Computed values

1. AlN, substitutional tin impurity at the aluminum site, charge state -1, free-carrier scattering neglected, defect concentration 1 × 10²⁰ cm⁻³, T = 300 K, RTA: PBEsol (partly with r2SCAN force constants) + T-matrix and Boltzmann transport (remark: the same calculation in r2SCAN missed its lab check on dopants that give free carriers; the defect's scattering is probably a little low) phonon frequency f_50 at 50% of the accumulated κ_ph 6.5 THz, phonon mean free path Λ corresponding to a normalized cumulative thermal conductivity of 50% 42 nm
2. adsorbed Al(CH3)F on Al/Co-terminated CoAl(110): optB88-vdW//rev-vdW-DF2 (remark: the same calculation in rev-vdW-DF2 missed its lab check) energy of formation from Al(s), CH4(g), HF(g) and H2(g) -2.53 eV
3. the gas-phase reaction ZnMe(OSiMe3) → ZnMe + OSiMe3: CCSD(T)//PBE0-D3(BJ) (remark: not checked against measurements) bond dissociation energy at 298 K (as an enthalpy) 470.9 kJ mol⁻¹
4. Mo interstitial in a-W50Si20N30, relaxed from the largest voids, site-averaged: PBEsol on r2SCAN geometries (remark: not checked against measurements; a learned potential made the glass; the glass settled further at some sites) solution energy relative to bulk Mo 0.19 eV
5. alpha-quartz SiO2 (space group #154), defect pair of a substitutional aluminum impurity at the silicon site and fluorine at an interstitial site, charge +1, spin 1/2, about C1 symmetry, nucleus: Si with 4 O at 1.59 to 1.66 Å, 1.66 Å from the atom with the most spin: hybrid DFT (HSE06) (remark: a lower, rearranged state exists; HSE06, which gave the structure, may spread the hole too far; the isotropic part lacks core polarization) ²⁹Si Fermi contact term 23.0 MHz, ²⁹Si anisotropic HFCC A_aniso (A∥ = A_iso + 2A_aniso) 0.49 MHz
6. Ru2Al3 (space group #139), interstitial aluminum: RPBE + dilute-defect thermodynamics (remark: not checked against measurements; a host atom left its site as it relaxed) low-T effective defect formation energy, E_f^eff, for the on-stoichiometry crystal 4.89 eV
7. Si-O scission by HF with HCl (aqueous, SiO2 modeled as the cluster Si(OH)2F-OSi(OH)3), associative mechanism, 3 additional explicit waters, preformed etchant complex at 1 mol/L: ωB97M-V/SMD//B3LYP-D4 (remark: this method missed its lab check) Gibbs free energy barrier at 25 °C (largest rise from the reactants or any preceding minimum) 37.4 kJ mol⁻¹, base-10 logarithm of the per-bond Eyring rate in s⁻¹ at 25 °C and a pre-associated etchant concentration of 1 mol L⁻¹ 6.2
8. the gas-phase dissociative electron attachment e⁻ + AsOCl3 → AsCl3⁻ + O: CCSD(T)//ωB97X-D3(BJ) (remark: not checked against measurements) thermochemical reaction threshold ΔE(0 K) 1.41 eV